Computed values

Na2GeBr3Cl2I [Cm, monoclinic]; GGA-PBEsol; mean distance from the Na site to its 12 nearest neighbours: 3.612 Å
CS2 [P42/mnm, tetragonal]; HSE06+D3; volume: 30.9 Å³ per atom
NpN [Fm-3m]; r²SCAN (remark: doubtful); longitudinal speed of sound in a polycrystal: 4.144 km/s; transverse speed of sound in a polycrystal: 1.839 km/s; elastic Debye temperature: 248.9 K
bismuthinite (Bi2S3) [Pnma], -3% uniaxial strain along [001], other dimensions held; CHGNet 0.3.0+D3(BJ) (machine-learned potential); energy relative to the unstrained cell: 4.104 meV/atom; uniaxial stress, positive in tension: -1.984 GPa
PNO2F6 [C2/m], +2% biaxial strain in the (001) plane, other dimensions held; rev-vdW-DF2; energy relative to the unstrained cell: -0.472 meV/atom; mean in-plane stress, positive in tension: 0.768 GPa
Co3Cu2 [R-3m]; TM; net magnetic moment: 1.00 μB per atom
LiHg2GaTe4 [I-4, tetragonal]; HSE; computed band gap: 1.21 eV
Zr2Ti2Cr3N7 [R3m]; PET-OMat-S (machine-learned potential); formation energy: -1.18 eV per atom
HMnOI [Cmc21, orthorhombic]; HSE; computed band gap: 2.30 eV
Pu2InGa [P4/mmm]; r²SCAN (remark: doubtful: it relaxed to a cell whose proportions differ from the given one's by over 8%); net magnetic moment: 0.00 μB per atom
SrAuAg [C2/m, monoclinic]; SevenNet-l3i5 (machine-learned potential); lowest optical phonon at the zone centre (negative if imaginary): 42.60 cm⁻¹
Zn2PN3 [Cmce]; r²SCAN; onset of strong absorption (10 per μm): 3.911 eV; reflectance at 589 nm: 18.58 %; refractive index at 589 nm: 2.515; extinction coefficient at 589 nm: 0.000; refractive index at 193 nm: 2.660; extinction coefficient at 193 nm: 1.203
Hf2RhCu3 [P4mm, tetragonal]; PET-MAD-S 1.6 (machine-learned potential); lowest optical phonon at the zone centre (negative if imaginary): 67.04 cm⁻¹
Nb2SnC MAX phase; PET-OMat-S (machine-learned potential); volume: 16.1 Å³ per atom
Ba2SrIn2As4 [C2/m], +1.6% biaxial strain in the (001) plane; TASK; computed band gap: 0.69 eV
Nb3Se [Pm-3n, cubic]; r²SCAN; volume: 17.0 Å³ per atom
SnZn4Se5 [I4/mmm, tetragonal], at 15 GPa; r²SCAN; volume: 17.6 Å³ per atom
ThSi2-type USi2; PET-OMat-S (machine-learned potential); lowest optical phonon at the zone centre (negative if imaginary): 88.25 cm⁻¹
NiPtAl2 [P4/mmm, tetragonal], on the lattice of RhPtAl2; r²SCAN; reflectance at 589 nm: 55.95 %; refractive index at 589 nm: 2.274; extinction coefficient at 589 nm: 3.151; refractive index at 193 nm: 1.811; extinction coefficient at 193 nm: 1.903
Lu2ScInN [P4/mmm, tetragonal]; GGA-PBEsol (remark: without LO-TO splitting); highest zone-center phonon frequency: 462 cm⁻¹
MgGa2O4 [R3m, rhombohedral]; MS1; formation energy: -2.23 eV per atom
ordered Ga0.2Al0.8As [I-4m2, tetragonal], +1% uniaxial strain along [110]; HSE (remark: doubtful); mean electron effective mass: 0.32 electron masses
Sb2B3N5 [I-4m2, tetragonal]; GGA-PBEsol; volume: 9.3 Å³ per atom
Y2SiMoO8 [I-4]; GGA-PBEsol; mean electron effective mass: 2.46 electron masses